r²SCAN run on MoSi2 (I4/mmm, No. 139), chromium diffusion via vacancies, occupying the Mo lattice site, associated with a missing Mo atom finished: q_Bader(Cr) at the transition state = 0.42 e, magnetic moment of Cr at the transition state = 0.04 μ_B, saddle-point relaxation volume = 3.1 Å^3, d_min(Cr-Si) at the TS = 2.46 Å, d_min(Cr-Mo) at the TS = 3.12 Å
r²SCAN run on rhombohedral LiNbO3 (R3c, No. 161), vanadium on the lithium site (remark: this charge state isn't settled) finished: nearest-neighbour V–O distance, charge state +4 = 1.77 Å, off-center distance of the V dopant, charge state +4 = 0.04 Å, nearest-neighbour V–O distance, charge state +3 = 1.79 Å, off-center distance of the V dopant, charge state +3 = 0.12 Å, nearest-neighbour V–O distance, charge state +2 = 1.94 Å, off-center distance of the V dopant, charge state +2 = 0.14 Å
binary-encounter-Bethe (BEB) theory on G0W0 levels//ωB97X-D3(BJ) run on gaseous TiCl3Br, name: bromotrichlorotitanium (remark: not checked against measurements) finished: maximum total electron ionization cross section σ_max = 17.3 Å², electron energy at the peak of the ionisation cross section = 68 eV
ωB97M-V//ωB97X-D3(BJ) run on vapor-phase conversion of IrCl3 into IrH(CH3O)Cl3 via CH3OH oxidative addition (remark: this method missed its lab check on activation energies; strong spin-orbit coupling is left out) finished: enthalpy barrier at 298 K with respect to the free reactants on the triplet potential energy surface = 56.9 kJ mol⁻¹
DD-PBE0 on HSE06 geometries run on zircon (ZrSiO4), pair made of yttrium on the zirconium site and lanthanum on the zirconium site (YZr–LaZr), charge 0, spin 1, about C1 symmetry, nucleus: La with 8 O at 2.30 to 2.48 Å, part of the defect, 4.85 Å from the atom with the most spin (remark: the defect's images may have set the spin's place; the isotropic part lacks core polarization) finished: isotropic hyperfine constant a_iso of ¹³⁹La = 24.1 MHz, ¹³⁹La dipolar hyperfine term A_dip (A∥ = A_iso + 2A_dip) = 13.7 MHz
LAK on r²SCAN geometries run on amorphous indium-zinc oxide (5:1 In:Zn), O atom (bonded to 3 In; 3.69 Å from the defect) at an O vacancy with one H 2.1 Å away (charge -1; as H on metal; the missing O was bonded to 3 In; the metals nearest to the vacant site are In at 1.7 Å, In at 1.8 Å, In at 2.2 Å, In at 3.6 Å and In at 3.9 Å) (remark: such values missed their lab check; a learned potential made the glass; the structure isn't a minimum in HSE06; metals trap two of the electrons, and in HSE06 such forms are almost never as stable as charge +1) finished: ¹⁷O quadrupole coupling C_Q (eQV_zz/h) = 5.32 MHz
HSE06 on r²SCAN geometries run on amorphous indium-gallium oxide (1:1 In:Ga), O atom (bonded to 3 Ga; 3.40 Å from the defect) at an O vacancy holding two H (charge +2; as one H on metal and a hydroxyl; the missing O was bonded to 3 Ga; nearest metals Ga at 1.9 Å, Ga at 2.0 Å, Ga at 2.4 Å, In at 3.3 Å and Ga at 3.3 Å) (remark: such values missed their lab check; a learned potential made the glass) finished: ¹⁷O quadrupole coupling C_Q (eQV_zz/h) = 6.20 MHz
HSE run on wurtzite AlN (P63mc, No. 186), pair made of magnesium on the aluminum site and beryllium on the aluminum site (MgAl–BeAl), charge 0, spin 1, about C1 symmetry, nucleus: Al with 4 N at 1.87 to 1.90 Å, 1.89 Å from the atom with the most spin (remark: the isotropic part lacks core polarization) finished: aluminum-27 A-tensor principal value closest to zero = -12.7 MHz, ²⁷Al principal hyperfine constant A_ii (middle in magnitude) = -14.2 MHz, largest-magnitude principal value of the ²⁷Al hyperfine tensor = -14.5 MHz
PBEsol on HSE06 geometries run on corundum (Al2O3), cobalt at an interstitial site (Co(i)), charge 0, spin 1/2, about C1 symmetry, nucleus: Al with 6 O at 1.89 to 1.95 Å, 2.31 Å from the atom with the most spin (remark: this charge is never the stable one; the isotropic part lacks core polarization) finished: ²⁷Al isotropic hyperfine coupling constant = -13.0 MHz, ²⁷Al dipolar hyperfine coupling b (A_∥ = a_iso + 2b) = 1.15 MHz
ωB97X-D3(BJ) run on gas-phase reaction GeH(OCH3)3 + CH3OH → Ge(OCH3)4 + H2 finished: Ge–O internuclear separation for the new bond in the first-listed product = 1.75 Å, Mayer bond index for the Ge-O bond formed in the first product = 1.08, charge on Ge in the first product from Hirshfeld population analysis = 0.64 e, length of the new H-H bond in the second product = 0.76 Å, Mayer BO (new H-H bond, product 2) = 1.00
r²SCAN+rVV10 run on zinc-blende InSb, silver on the indium site (AgIn) finished: Q_Bader(Ag), q = 0 = -0.12 e, Q_Bader(Ag), q = -1 = -0.12 e, Q_Bader(Ag), q = -2 = -0.13 e
r²SCAN run on HfZrO4 (Pc, No. 7), pair made of tungsten on the hafnium site and nitrogen on the oxygen site (WHf–NO), polar orthorhombic phase, Hf and Zr in alternate (001) planes, charge +3, on the O site with 2 Hf at 2.04 to 2.13 Å and 1 Zr at 2.17 Å, atom: W with 1 N at 1.86 Å and 6 O at 1.90 to 2.22 Å, part of the defect finished: W Bader charge q (ground state) = 2.85 e